Computed values

compound & space group & case & theory & E(ε) − E(0) [meV/atom] & average in-plane normal stress (+ tensile, − compressive) [GPa] \\
\hline
AlAsGa$_{3}$P$_{3}$ & #8 & biaxially strained by +3% in the (010) plane & GFN1-xTB (tight binding) & 16.40 & 3.777 \\